Computed values

Crystal & Space group & System & Functional & Result \\
\hline
MgSiTe₃ & R3m & sheet, 1-layer slab & r²SCAN & N(E) within ~0.2 eV of E_F 0.400 states/eV per atom \\
Ag-Au-Sn compound AgAuSn & I4mm & - & PBEsol & N(E) within ~0.2 eV of E_F 0.295 states/eV per atom \\
Mg3Cd & Pm-3m & - & PBE+D3(BJ) & N(E) within ~0.2 eV of E_F 0.405 states/eV per atom; ⟨v_F⟩ 10.37 10⁵ m/s \\
bcc Fe & Im-3m & (110) surface, 6.0 Å film & PW91 & N(E) within ~0.2 eV of E_F 1.150 states/eV per atom; spin polarization near E_F -26.83 %; largest on-site spin moment 2.543 μB \\